DFT results

amorphous form of InGaZnO4, Ga atom (neighbours O at 1.84, 1.84, 1.86 and 1.87 Å; nearest metal Zn at 3.09 Å), defect-free quenched configuration #1
functional: r2SCAN ΔSCF
remark: not checked against measurements; a learned potential made the glass
core-electron binding energy shift ΔCEBE of Ga 2p from the Ga mean in the defect-free film: -0.04 eV